DFT results

With PBEsol, we obtain for K2NaAlH6 [Fm-3m] a mean electronic relative permittivity of 3.359, a long-wavelength refractive index (mean over directions) of 1.833 and a birefringence (extraordinary less ordinary index) of 0.000.
Calculations on the (111) surface of Cs2SnI6 [Fm-3m] (7.0 Å film) with MACE-MPA-0 (machine-learned potential) yield a surface energy of 0.0 J/m2.
With PBEsol, we obtain for neutral v_O (site 3 of 6) in magnesium cadmium zinc oxide (MgCdZn4O6) [P3m1] (36-atom host supercell, chemical potentials taken from the elemental phases) a formation energy of 3.9 eV.
With PBEsol, we obtain for the (100) surface plane of titanium tantalum cobalt silicide (TiTaCo2Si2) [Pmn21] (d_slab = 3.6 Å) a surface energy of 2.6 J/m2.
With PBEsol, we obtain for neutral v_O (next to 1 Al and 1 Ta) in NbTaAl2N4O2 [P1] (30-atom host supercell, chemical potentials taken from the elemental phases) a formation energy of 5.9 eV.
Calculations on the (11-20) surface of MgZnSe2 [R3m] (12.2 Å film) with HSE06+D3(BJ)-ATM yield an ionization energy of 6.6 eV.
With SevenNet-l3i5 (machine-learned potential), we obtain for Hf4ZrTiN6 [Cm] a shear modulus (Hill average) of 119.1 GPa, a Young's modulus (Hill average) of 309.6 GPa and a Poisson's ratio (Hill average) of 0.300.
With PBE, we obtain for As_Se in Bi2O2Se (bismuth oxyselenide) [I4/mmm] (1 out of 5) a lattice constant a of 3.921 Å, a lattice constant c of 12.53 Å, a mean distance from the doped site to its 20 nearest neighbours of 3.582 Å and a change in volume per atom of 0.680 %.